Simulation summary

According to DD-PBE0 on HSE06 geometries, Ru at the Al position (RuAl) in AlN (charge 0, spin 1/2, about C1 symmetry, nucleus: Al with 4 N at 1.88 to 1.90 Å, 3.13 Å from the atom with the most spin) has a ²⁷Al nuclear quadrupole coupling constant (NQCC) of -1.69 MHz and a net spin within the atom's Voronoi cell of 0.002 electrons.